Crystal	Symmetry	Case	Functional	Remark	Result
AuAg2Zn intermetallic	No. 123	-	HISS	-	N(E) within ~0.2 eV of E_F 0.278 states/eV per atom; ⟨v_F⟩ 11.63 10⁵ m/s
TiTaSi	P4/nmm	-	TM	-	N(E) within ~0.2 eV of E_F 0.571 states/eV per atom
nickel silicide (NiSi2)	No. 140	cell parameters taken from NiAl2	HSE06	-	N(E) within ~0.2 eV of E_F 0.285 states/eV per atom
CuIr3	Cmmm	-2.4% uniaxial strain along [100]	PBEsol	-	N(E) within ~0.2 eV of E_F 1.433 states/eV per atom; ⟨v_F⟩ 3.445 10⁵ m/s; energy relative to the unstrained structure 9.274 meV/atom; longitudinal stress in uniaxial tension (+) or compression (−) -9.825 GPa
Ti3Sn intermetallic	No. 221	biaxially strained by +1.6% in the (001) plane	r2SCAN	-	N(E) within ~0.2 eV of E_F 1.259 states/eV per atom; ⟨v_F⟩ 2.074 10⁵ m/s; energy relative to the unstrained structure 2.523 meV/atom; mean in-plane stress (negative in compression) 1.115 GPa
AgTeF6	No. 225	biaxially strained by +1.6% in the (111) plane	HSE06	-	N(E) within ~0.2 eV of E_F 0.212 states/eV per atom; energy relative to the unstrained structure 0.530 meV/atom; mean in-plane stress (negative in compression) 0.239 GPa
gold arsenide (AuAs)	No. 11	cell parameters taken from AuSb	HSE06	-	N(E) within ~0.2 eV of E_F 0.329 states/eV per atom; ⟨v_F⟩ 8.634 10⁵ m/s
VW intermetallic	No. 38	-	HSE06	doubtful	N(E) within ~0.2 eV of E_F 0.880 states/eV per atom
Zn4BaGe2Si	No. 123	-	HSE06	-	N(E) within ~0.2 eV of E_F 0.156 states/eV per atom
barium lanthanum zinc silicide (BaLaZn2Si2)	No. 164	biaxially strained by +1% in the (0001) plane	LDA	-	N(E) within ~0.2 eV of E_F 0.616 states/eV per atom
BaAgSn intermetallic	No. 44	-	rev-vdW-DF2	-	N(E) within ~0.2 eV of E_F 0.364 states/eV per atom
ordered Zr1.5Ti0.5PTe2	No. 6	-	rVV10	-	N(E) within ~0.2 eV of E_F 0.453 states/eV per atom; G_H 27.24 GPa; VRH-averaged elastic modulus E 68.23 GPa; Voigt-Reuss-Hill Poisson ratio ν_VRH 0.252
titanium niobium germanide (TiNbGe)	No. 139	-	HSE06	-	N(E) within ~0.2 eV of E_F 0.441 states/eV per atom
WPtRu intermetallic	No. 129	cell parameters taken from WPtCu	HISS+SOC	-	N(E) within ~0.2 eV of E_F 0.505 states/eV per atom
TiGeSi	No. 43	-	GAM	-	N(E) within ~0.2 eV of E_F 0.358 states/eV per atom
ZrVGa intermetallic	No. 129	cell parameters taken from ZrVSi	HSE06	-	N(E) within ~0.2 eV of E_F 0.577 states/eV per atom
Pd2AuCu3 intermetallic	No. 123	-	HISS	-	N(E) within ~0.2 eV of E_F 0.169 states/eV per atom
Fe5Ni intermetallic	No. 123	-	PBEsol	not the ground state	N(E) within ~0.2 eV of E_F 0.937 states/eV per atom; spin polarization around the Fermi energy 13.44 %; maximum local spin moment 2.359 μB
ordered In0.25Ga0.75P0.25Sb0.75	No. 8	-	r2SCAN	-	N(E) within ~0.2 eV of E_F 0.388 states/eV per atom
In2AlP2Sb	P3m1	on the lattice of In2GaP2Sb	MS-B86bl	-	N(E) within ~0.2 eV of E_F 0.030 states/eV per atom
Sc3Sb2S	No. 71	cell parameters taken from Sc3As2S	PBEsol	-	N(E) within ~0.2 eV of E_F 0.334 states/eV per atom
ordered CGe0.5Si2.5	No. 156	-	LDA	-	N(E) within ~0.2 eV of E_F 0.227 states/eV per atom
Ba2AuCu2	R-3m	on the lattice of Ba2RhCu2	PBEsol	-	N(E) within ~0.2 eV of E_F 0.750 states/eV per atom; directionally averaged bare plasma frequency 3.017 eV; free-carrier plasma energy in the ab plane 3.369 eV; intraband plasma frequency ω_p (E ∥ c) 2.144 eV; direction-averaged ρλ 23.29 10⁻¹⁶ Ω m²; ρλ perpendicular to the c-axis 20.18 10⁻¹⁶ Ω m²
BiCuOTe	No. 129	under uniaxial strain of -1.5% in the [100] direction	r2SCAN	-	N(E) within ~0.2 eV of E_F 0.054 states/eV per atom; energy relative to the unstrained structure 1.465 meV/atom; longitudinal stress in uniaxial tension (+) or compression (−) -1.633 GPa
Ni6Ge2Si	P-62m	+2% biaxial strain in the (0001) plane	HISS	-	N(E) within ~0.2 eV of E_F 0.189 states/eV per atom
CuPdAs	P4/nmm	-	r2SCAN	-	N(E) within ~0.2 eV of E_F 0.460 states/eV per atom; directionally averaged bare plasma frequency 6.864 eV; free-carrier plasma energy in the ab plane 7.312 eV; intraband plasma frequency ω_p (E ∥ c) 5.864 eV; direction-averaged ρλ 8.441 10⁻¹⁶ Ω m²; ρλ perpendicular to the c-axis 7.520 10⁻¹⁶ Ω m²
Ti4GaSn intermetallic	No. 187	biaxially strained by -1.5% in the (11-20) plane	r2SCAN+SOC	-	N(E) within ~0.2 eV of E_F 0.905 states/eV per atom; energy relative to the unstrained structure 5.963 meV/atom; mean in-plane stress (negative in compression) -3.829 GPa
V3C2N	No. 71	+1.5% biaxial strain in (001), no Poisson relaxation	PBEsol	-	N(E) within ~0.2 eV of E_F 0.637 states/eV per atom; energy relative to the unstrained structure 9.391 meV/atom; mean in-plane stress (negative in compression) 11.21 GPa
yttrium silicide (Y2Si3)	No. 44	-	HSE06	-	N(E) within ~0.2 eV of E_F 0.259 states/eV per atom; G_H 45.32 GPa; VRH-averaged elastic modulus E 115.0 GPa; Voigt-Reuss-Hill Poisson ratio ν_VRH 0.269; longitudinal sound velocity v_l (polycrystalline) 5.919 km s⁻¹; transverse elastic wave velocity in the polycrystal 3.328 km s⁻¹
LaYRu2Co2B4	C222	+1.5% uniaxial strain along [100], other dimensions held	BEEF-vdW	-	N(E) within ~0.2 eV of E_F 0.279 states/eV per atom; energy relative to the unstrained structure 2.785 meV/atom; longitudinal stress in uniaxial tension (+) or compression (−) 4.438 GPa
Rh2In3 intermetallic	No. 164	under uniaxial strain of -0.8% in the [0001] direction	r2SCAN	-	N(E) within ~0.2 eV of E_F 0.620 states/eV per atom; energy relative to the unstrained structure 0.712 meV/atom; longitudinal stress in uniaxial tension (+) or compression (−) -1.608 GPa
Ta3Rh5	Cmmm	-0.8% biaxial strain in the (001) plane	HSE06	-	N(E) within ~0.2 eV of E_F 0.463 states/eV per atom; energy relative to the unstrained structure 1.807 meV/atom; mean in-plane stress (negative in compression) -2.475 GPa